DFT results

| compound | space group | theory | ΔE_f [eV atom⁻¹] |
|---|---|---|---|
| MnCo₃Ge₂O₈ | Imma | PBE+U | -1.8 |
| In₂AlBN₄ | R3m | PET-OMAD-S (machine-learned potential) | -0.3 |
| TiFeSb | P6₃mc | DFT-PBEsol | -0.4 |
| Cs₂Pb₂STe₂ | C2/m | DFT-HSE06 | -0.8 |